Rh2CoSe6 (C2/m), (110) surface, 3.6 Å film | MACE-MPA-0 (machine-learned potential) | γ_surf 0.7 J m⁻²